Task: estimate the DFT-r2SCAN result for MgCu4Sn-type MgYNi4.
Answer: lowest zone-center optical phonon frequency (negative if imaginary) 151.6 cm^-1

Task: estimate the PBEsol+DMFT result for V2WSi6 (space group C222).
Answer: largest lasting magnetic moment of any d shell in the paramagnetic regime 0.207 μ_B, maximum instantaneous local moment of a d shell 1.830 μ_B and quasiparticle mass enhancement factor m*/m_b 1.186

Q: What does optPBE-vdW give for SrRhSi (space group P4/nmm)?
A: The density of states N(E) averaged over approximately E_F ± 0.2 eV is 0.530 states/eV per atom.

Q: What does DFT-r2SCAN give for SrAgPO4 (space group Cmcm)?
A: The calculated density is 4.891 g/cm3, the avg. NN distance r_NN is 1.797 Å, the a-axis lattice constant is 5.867 Å, the length of lattice vector b is 9.416 Å, the cell length c is 7.140 Å and the mean nearest-neighbour (NN) distance of phosphorus for a coordination number of 4 is 1.548 Å.

Task: estimate the WC result for MgTiPtZn (space group F-43m).
Answer: formation energy per atom -0.58 eV per atom

Q: What does AM05 give for LaAlB2O6 (space group R-3)?
A: The formation energy per atom is -2.92 eV per atom.

Task: estimate the MACE-MPA-0+D3(BJ) (machine-learned potential) result for Al2S3 (space group C2/m).
Answer: volume 21.8 Å^3/atom

Q: What does PET-OMat-S (machine-learned potential) give for BaTi2P2 (space group I4/mmm)?
A: The formation energy per atom is -1.04 eV per atom.

Task: estimate the DFT-HSE06 result for LaPdCuZn (space group R3m).
Answer: calculated band gap 0.00 eV

Task: estimate the r²SCAN+D3(BJ) result for HfSnO4 (space group I41/amd).
Answer: volume 12.9 Å^3/atom

Task: estimate the DFT-r2SCAN result for Zn6S2Te3Se (space group P1).
Answer: volume 24.3 Å^3/atom

Task: estimate the DFT-PBEsol result for YScSi (space group I4/mmm).
Answer: B_0 77 GPa